First-principles data

Formula	Symmetry	Case	Functional	Remark	Bader charge of the F atom (defect charge +3) [e]	Bader charge of the F atom (defect charge +2) [e]	Bader charge of the F atom (defect charge +1) [e]
ferroelectric LiNbO3	R3c	interstitial F	r²SCAN	the guest may have taken a host atom's site; this charge state isn't settled	-0.79	-0.81	-0.80